DFT results

clean ruthenium (0001) versus OH-terminated amorphous HfO2 (6.7 OH/nm²), initial uptake of tetrakis(dimethylamido)hafnium after the inhibitor bis(dimethylamino)dimethylsilane (100 Pa; a full layer wherever it stays), partial pressure of the precursor: 10 Pa
functional: transition-state theory on rev-vdW-DF2//r2SCAN+rVV10 (no better than guessing on published processes)
remark: this method missed its lab check on sticking probabilities; first steps on ideal surfaces, not a film's selectivity; one patch of a glass that a learned potential made; the limits are for a further step that takes 1 s or no time; this approach missed its lab check on selectivity; uptake on HfO2 is rough; uptake on Ru(0001) may be too high
lower limit of log10 of the uptake-rate ratio Ru(0001)/HfO2 at 150 °C: -6.1
lower limit of log10 of the uptake-rate ratio Ru(0001)/HfO2 at 250 °C: -4.8
lower limit of log10 of the uptake-rate ratio Ru(0001)/HfO2 at 350 °C: -3.9
upper bound on log10 of the uptake-rate ratio, Ru(0001) to HfO2, at 150 °C: 1.5
upper bound on log10 of the uptake-rate ratio, Ru(0001) to HfO2, at 250 °C: 1.4
upper bound on log10 of the uptake-rate ratio, Ru(0001) to HfO2, at 350 °C: 1.3